[DFT-r2SCAN] TiN(001)/m-HfO2(010)/TiN(001) stack with 3.7 excess O nm⁻² and an interstitial H, N = 9.4×10¹³ cm⁻², inside the electrode at 2.7 Å from interface 1 (remark: one site in one model): nearest-neighbour distance of the H atom (H–N) = 1.04 Å, Bader charge of the H atom = 0.18 e